DFT results

formula  symmetry  method  G [GPa]  E-modulus [GPa]
V3Al2FeO12  C2/m, monoclinic  r2SCAN+U  75  194
nickel germanide  P6/mmm, hexagonal  r2SCAN meta-GGA  64  169
RhPt2CuO6  C2/m, monoclinic  r2SCAN+U  26  72
Li2BaMg4  I4/mmm  r2SCAN meta-GGA  11  29
Ti9N8  P-31m, trigonal  r2SCAN meta-GGA  169  418
HfBaTe3  Pnma, orthorhombic  r2SCAN+rVV10  22  56
Ca2VO6  P21/c, monoclinic  r2SCAN+U  36  94
TaAgTeO6  Imma, orthorhombic  r2SCAN meta-GGA  86  214
ordered BeTe0.6Se0.4  I-4m2, tetragonal  r2SCAN meta-GGA  47  114
NiNa5O4  Pbca, orthorhombic  r2SCAN+U  29  74
half-Heusler SnPtMn  -  r2SCAN meta-GGA  31  84
Ti3Sr3O8  Pmmm, orthorhombic  r2SCAN meta-GGA  100  249